First-principles data

1. Hg2ZnTeSe2 in Cmc21: r²SCAN+rVV10 magnetic moment per atom 0.00 μB per atom
2. BiScTe3 in Pnma: r²SCAN+rVV10 magnetic moment per atom 0.00 μB per atom
3. Nb2WSe2S4 in Cm: rev-vdW-DF2 magnetic moment per atom 0.00 μB per atom
4. CsThSe2 in P63/mmc: r²SCAN+rVV10 magnetic moment per atom 0.00 μB per atom